Simulation summary

* monoclinic In₂Na₂O₆Pd in C2/m, #12: r2SCAN electron effective mass for density of states calculations 6.0 m_0, conduction band effective density of states Nc at room temperature 3.7e+20 cm^-3, energy separation between the two lowest conduction bands 0.25 eV, hole effective mass mh* 3.6 m_0, mh* (DOS) 9.9 m_0, effective valence band density of states (300 K) 7.8e+20 cm^-3
* orthorhombic Cs₄GePbZn₂ in Amm2, #38: r2SCAN electron effective mass for density of states calculations 0.32 m_0, conduction band effective density of states Nc at room temperature 4.6e+18 cm^-3, energy separation between the two lowest conduction bands 0.29 eV, hole effective mass mh* 1.2 m_0, mh* (DOS) 1.2 m_0, effective valence band density of states (300 K) 3.4e+19 cm^-3
* monoclinic Bi₃Ca₂Mg₂ in C2/m, #12: r2SCAN+rVV10 electron effective mass for density of states calculations 0.33 m_0, conduction band effective density of states Nc at room temperature 4.9e+18 cm^-3, energy separation between the two lowest conduction bands 0.66 eV, hole effective mass mh* 0.34 m_0, mh* (DOS) 0.88 m_0, effective valence band density of states (300 K) 2.1e+19 cm^-3
* orthorhombic Bi₂Sr₂Zn in Cmc2₁, #36: r2SCAN+rVV10 electron effective mass for density of states calculations 0.068 m_0, conduction band effective density of states Nc at room temperature 4.4e+17 cm^-3, energy separation between the two lowest conduction bands 0.64 eV, hole effective mass mh* 0.44 m_0, mh* (DOS) 0.62 m_0, effective valence band density of states (300 K) 1.2e+19 cm^-3
* monoclinic BNa₃O₃ in P2₁/c, #14: r2SCAN electron effective mass for density of states calculations 0.52 m_0, conduction band effective density of states Nc at room temperature 9.3e+18 cm^-3, energy separation between the two lowest conduction bands 2.25 eV, hole effective mass mh* 10 m_0, mh* (DOS) 12 m_0, effective valence band density of states (300 K) 1.1e+21 cm^-3
* orthorhombic Cl₃RbZn in Cmc2₁, #36: r2SCAN+rVV10 electron effective mass for density of states calculations 0.43 m_0, conduction band effective density of states Nc at room temperature 7e+18 cm^-3, energy separation between the two lowest conduction bands 1.10 eV, hole effective mass mh* 2.2 m_0, mh* (DOS) 4.4 m_0, effective valence band density of states (300 K) 2.3e+20 cm^-3
* trigonal CrCuS₂ in P3m1, #156: r2SCAN electron effective mass for density of states calculations 4.1 m_0, conduction band effective density of states Nc at room temperature 2.1e+20 cm^-3, gap to the next-higher conduction band in the same spin channel 0.70 eV, hole effective mass mh* 1.5 m_0, mh* (DOS) 4.9 m_0, effective valence band density of states (300 K) 2.7e+20 cm^-3
* Ba3GeS5 in Pnma: r2SCAN+rVV10 electron effective mass for density of states calculations 1.6 m_0, conduction band effective density of states Nc at room temperature 4.9e+19 cm^-3, energy separation between the two lowest conduction bands 0.00 eV, hole effective mass mh* 2.4 m_0, mh* (DOS) 3.2 m_0, effective valence band density of states (300 K) 1.4e+20 cm^-3
* orthorhombic MgNiO₄Sn in Imma, #74: r2SCAN+U electron effective mass for density of states calculations 0.33 m_0, conduction band effective density of states Nc at room temperature 4.8e+18 cm^-3, gap to the next-higher conduction band in the same spin channel 1.59 eV, hole effective mass mh* 2.1 m_0, mh* (DOS) 6.2 m_0, effective valence band density of states (300 K) 3.9e+20 cm^-3
* tetragonal Ag₂O₄Zn in I4₁/a, #88: r2SCAN electron effective mass for density of states calculations 7.0 m_0, conduction band effective density of states Nc at room temperature 4.6e+20 cm^-3, energy separation between the two lowest conduction bands 0.26 eV, hole effective mass mh* 2.8 m_0, mh* (DOS) 7.9 m_0, effective valence band density of states (300 K) 5.6e+20 cm^-3
* trigonal As₂Cs₃KNa₂ in P3m1, #156: r2SCAN+rVV10 electron effective mass for density of states calculations 0.19 m_0, conduction band effective density of states Nc at room temperature 2e+18 cm^-3, energy separation between the two lowest conduction bands 1.65 eV, hole effective mass mh* 4.1 m_0, mh* (DOS) 5.7 m_0, effective valence band density of states (300 K) 3.4e+20 cm^-3
* RbLiSbCl6 in P312: r2SCAN+rVV10 electron effective mass for density of states calculations 3.5 m_0, conduction band effective density of states Nc at room temperature 1.7e+20 cm^-3, gap to the next-higher conduction band in the same spin channel 3.61 eV, hole effective mass mh* 32 m_0, mh* (DOS) 19 m_0, effective valence band density of states (300 K) 2.1e+21 cm^-3